Computed values

When Ca₃GaO (space group Pm3̄m, cubic) is calculated with PET-OMAD-S (machine-learned potential), the volume per atom is 21.2 Å³ per atom.
When LiLaSe₂ (space group R3̄m, rhombohedral) is calculated with SevenNet-l3i5 (machine-learned potential), the volume per atom is 26.2 Å³ per atom.
When ordered KLiTe₀.₂₅Se₀.₇₅ (space group Pm, monoclinic) is calculated with DFT (PBEsol), the volume per atom is 24.4 Å³ per atom.
We ran DFT (r2SCAN) on LiZn₂ScSe₄ (space group I4̄2m, tetragonal) and found that its volume per atom is 24.3 Å³ per atom.
When ordered InSb₀.₅As₀.₅ (space group P3m1, trigonal) is calculated with DFT (PBEsol), the volume per atom is 31.3 Å³ per atom.
We ran AM05 on ordered BeS₀.₅Se₀.₅ (space group P4̄m2, tetragonal) and found that its volume per atom is 15.6 Å³ per atom.
When ordered In₀.₅Ga₀.₅As₀.₅Sb₀.₅ (space group P4̄m2, tetragonal) is calculated with DFT (PBEsol), the volume per atom is 28.4 Å³ per atom.
We ran DFT (r2SCAN) on ZrRuCoSi₂ (space group I4̄m2, tetragonal) and found that its volume per atom is 14.4 Å³ per atom.